Pt₃Ni₂ (space group #139) / r2SCAN / largest site-resolved magnetic moment: 1.02 μB / volume magnetization μ_0M: 0.51 T / magnitude of the spin polarisation P at the Fermi energy: 59 % / energy by which FM order is favored over the best competing order: 13 meV per magnetic atom
PdFe₃Sb₄ (space group #194) / r2SCAN / largest site-resolved magnetic moment: 2.56 μB / volume magnetization μ_0M: 0.00 T / magnitude of the spin polarisation P at the Fermi energy: 0.00 % / energy by which FM order is favored over the best competing order: -16 meV per magnetic atom
Al₃Mo₂Sr₃ (space group #25) / r2SCAN (remark: the magnetic order is undecided) / largest site-resolved magnetic moment: 0.06 μB / volume magnetization μ_0M: 0.01 T / magnitude of the spin polarisation P at the Fermi energy: 2 %
Mn₂Nb (space group #227) / r²SCAN+rVV10 / largest site-resolved magnetic moment: 2.48 μB / volume magnetization μ_0M: 0.00 T / magnitude of the spin polarisation P at the Fermi energy: 0.00 % / energy by which FM order is favored over the best competing order: -45 meV per magnetic atom
V₃Se₅ (space group #12) / r²SCAN+rVV10 (remark: the magnetic order is undecided) / largest site-resolved magnetic moment: 1.87 μB / volume magnetization μ_0M: 0.36 T / magnitude of the spin polarisation P at the Fermi energy: 96 % / energy by which FM order is favored over the best competing order: 1 meV per magnetic atom
CrNb6O4 (space group I4mm) / r2SCAN / largest site-resolved magnetic moment: 1.84 μB / volume magnetization μ_0M: 0.00 T / magnitude of the spin polarisation P at the Fermi energy: 0.00 % / energy by which FM order is favored over the best competing order: -83 meV per magnetic atom
Cr₂ScAs₂ (space group #129) / r²SCAN+rVV10 (remark: the magnetic order is undecided) / largest site-resolved magnetic moment: 3.38 μB / volume magnetization μ_0M: 0.00 T / magnitude of the spin polarisation P at the Fermi energy: 0.00 %
WFeBr₃Cl₃ (space group #51) / r²SCAN+U+rVV10 / largest site-resolved magnetic moment: 4.05 μB / volume magnetization μ_0M: 0.00 T / energy by which FM order is favored over the best competing order: -123 meV per magnetic atom
Hf₂FeCuO₆ (space group #7) / r²SCAN+U / largest site-resolved magnetic moment: 3.69 μB / volume magnetization μ_0M: 0.00 T / energy by which FM order is favored over the best competing order: -214 meV per magnetic atom
Co₈CrLaSi₄ (space group #140) / r2SCAN (remark: the magnetic order is undecided) / largest site-resolved magnetic moment: 1.42 μB / volume magnetization μ_0M: 0.60 T / magnitude of the spin polarisation P at the Fermi energy: 43 % / energy by which FM order is favored over the best competing order: 2 meV per magnetic atom
BeMn₄Cs₂P₄ (space group #115) / r²SCAN+rVV10 / largest site-resolved magnetic moment: 3.65 μB / volume magnetization μ_0M: 0.00 T / magnitude of the spin polarisation P at the Fermi energy: 0.00 % / energy by which FM order is favored over the best competing order: -464 meV per magnetic atom
InCr₂As₃ (space group #160) / r²SCAN+rVV10 / largest site-resolved magnetic moment: 3.14 μB / volume magnetization μ_0M: 0.04 T / magnitude of the spin polarisation P at the Fermi energy: 43 % / energy by which FM order is favored over the best competing order: -53 meV per magnetic atom